Computed values

At the r2SCAN+rVV10 level, Hg3(SeO4)(TeO3)2 (P21, #4) shows a calculated least direct gap with spin-orbit coupling of 2.68 eV.